Simulation summary

BiI3-type VBr3 by rev-vdW-DF2 (remark: open d shells are described poorly without a U) -> shortest Br-V distance 2.530 Å